Calculated properties

According to rev-vdW-DF2, Ti(CH3)2Cp2 adsorbed on Si-terminated C54-TiSi2(111) precovered with 2.8 (Cp) per nm² (slab cell with a surface area of 1.82 nm²) has a longest Ti–C bond in the adsorbed species of 2.44 Å and a longest C-C bond length in the adsorbate of 1.42 Å.